Calculated properties

A (001)-oriented slab of MgO (magnesium oxide) (approximately 8 Å thick) was studied in GGA-PBEsol, where its lattice parameter a equals 2.977 Å, its ⟨dNN⟩ equals 2.097 Å and its thickness between the outermost atoms equals 6.370 Å. A Sn atom occupying a Sb lattice site (next to 2 Se and 4 Te) in a sheet of BiSb2ScSe3Te3 (1 in every 4 substituted) was studied in SevenNet-0 (machine-learned potential), where its energy of substitution equals -0.3 eV.